Simulation summary

The (010) surface of NbMo4 (Fmmm) (6.7 Å film) was studied in N12, where its work function equals 4.38 eV.

Within r2SCAN meta-GGA, a (10-10) film of Y3PtZn3Si2 (about 12 Å thick (on the ordered crystal's own axes)) is found to have a work function of 2.92 eV.

Within HSE06 hybrid DFT, the (010) surface of Sr3Mg2Al4 (C2/m) (9.6 Å film) is found to have a work function of 3.25 eV.

Within mTASK, the (0001) surface of Al₂Zn₂Pd₃ (R-3m) (film thickness 13.6 Å) is found to have a work function of 3.86 eV.

Within HSEsol, the (311) surface of PtMn₃ (Pm-3m) (film thickness 6.5 Å) (remark: doubtful) is found to have a work function of 4.06 eV.

Within DFT (PBEsol), the (111) surface of Zn₂Ni₆N (Fm-3m) (film thickness 12.5 Å) is found to have a work function of 5.33 eV.

The (010) surface of InGa4Al (C2/m) (9.6 Å film) was studied in HSE06 hybrid DFT, where its work function equals 4.29 eV.

Within DFT (PBEsol), the (10-10) surface of HfSc₂B₆ (P6/mmm) (film thickness 18.8 Å) is found to have a work function of 3.74 eV.

Within HISS, the (100) surface of AlGa₂Mn₃ (Cmmm) (film thickness 3.8 Å) (remark: doubtful) is found to have a work function of 4.13 eV.

The (100) surface of Pd7CuP2 (I4/mmm) (7.8 Å film) was studied in HSE06 hybrid DFT, where its work function equals 4.66 eV.

The (11-20) surface of MgNi4P2 (R-3m) (5.6 Å film) was studied in r2SCAN meta-GGA, where its work function equals 4.63 eV.

Within v2-sregTM, the (110) surface of In3Ga2Te5 (I4/mmm) (9.1 Å film) is found to have a work function of 4.65 eV.

Within DFT (PBEsol), the (001) surface of Ag₄Au₄Pd (I4/mmm) (film thickness 6.0 Å) is found to have a work function of 4.84 eV.

Within DFT (PBEsol), the (110) surface of PtNb₄ (C2/m) (film thickness 13.0 Å) is found to have a work function of 4.19 eV.

Within r2SCAN+SOC, a sheet of WSeTe is found to have a work function of 4.68 eV.

Within HSE06 hybrid DFT, the (101) surface of SnZr₂ (I4/mcm) (film thickness 4.4 Å) is found to have a work function of 3.86 eV.

The (101) surface of Al₄PtGe (P4/mmm) (film thickness 13.8 Å) was studied in DFT-LDA, where its work function equals 4.16 eV.

A sheet of NbMo3S8 (Cm) (1 layer) was studied in HSE06+D3(BJ), where its work function equals 6.16 eV.

Within HSE06 hybrid DFT, a (101) film of Au₄YLa (≈10 Å thick, Au → Pd substitution at the outermost Au sites) is found to have a work function of 3.76 eV.

Within HSE03, the (110) surface of La₂AsTe (P4/mmm) (film thickness 9.4 Å) (remark: doubtful) is found to have a work function of 2.90 eV.

Within r2SCAN meta-GGA, the (100) surface of Ga₃V₅ (I-4m2) (film thickness 5.5 Å) is found to have a work function of 4.54 eV.

A (110) film of InTa₃ (≈7 Å thick, In → Mg substitution at the outermost In sites) was studied in HSE06 hybrid DFT, where its work function equals 4.76 eV.

A sheet of TaTi2Sn2Se10 (C2/m) (2 layers) was studied in r2SCAN+D3(BJ), where its work function equals 5.50 eV.

A sheet of TaWMo3S10 (Cm) (2 layers) was studied in HSE06+D3(BJ), where its work function equals 6.06 eV.

Within optPBE-vdW, the (10-11) surface of Mo₂W₂Nb₃ (R-3m) (film thickness 7.7 Å) is found to have a work function of 4.33 eV.

A (100) film of FeMnBaP₂ (≈8 Å thick, Mn → V substitution at the outermost Mn sites) was studied in vdW-DF2, where its work function equals 3.41 eV.

The (110) surface of V3PN (Cmcm) (8.8 Å film) was studied in r2SCAN meta-GGA, where its work function equals 3.93 eV.

Within DFT (PBEsol), the (100) surface of Sn₃Sb₂As (I4/mmm) (film thickness 8.5 Å) is found to have a work function of 4.76 eV.

Within HSE06 hybrid DFT, the (110) surface of NiIr₃ (P4/mmm) (film thickness 7.6 Å) is found to have a work function of 5.53 eV.

Within DFT (PBEsol), a (110) film of CaPtZn3 (about 10 Å thick ({112} on the underlying tetragonal axes), with La for the outermost Ca) is found to have a work function of 3.28 eV.

The (10-10) surface of Y3CuGa2Al3 (P-62m) (17.9 Å film) was studied in r2SCAN+rVV10, where its work function equals 3.29 eV.

The (11-20) surface of PtCaAs (P-6m2) (film thickness 6.3 Å) was studied in DFT-LDA, where its work function equals 3.89 eV.